Calculations on a Ru_Ti center in Cs₂TlTiCl₆ (space group Fm-3m, no. 225) (1 in 4) with DFT (PBEsol) (remark: doubtful) yield a total spin magnetic moment of the cell of 2 μ_B.

Calculations on a Ni_Cr center in RbMgCrF₆ (space group P312, no. 149) (1 in 6) with DFT (r2SCAN) (remark: doubtful: the moment doesn't fit the electron count, so bands are partly filled on this k-mesh) yield a total spin magnetic moment of the cell of 16.78 μ_B and a maximum local spin moment of 2.504 μ_B.